DFT results

Y2MgZrO6 (space group P21/c) by r2SCAN → ΔE_f -3.62 eV atom⁻¹
Hf3N4 (space group Pnma) by r2SCAN+rVV10 → ΔE_f -1.88 eV atom⁻¹
NiAs-type MnSe (space group P63/mmc) by r2SCAN → ΔE_f -0.93 eV atom⁻¹; vs measured: MnSe (Fm-3m): formation enthalpy -154.9 kJ/mol
Cu1 S10 Ti5 (space group P-1) by r2SCAN → ΔE_f -1.42 eV atom⁻¹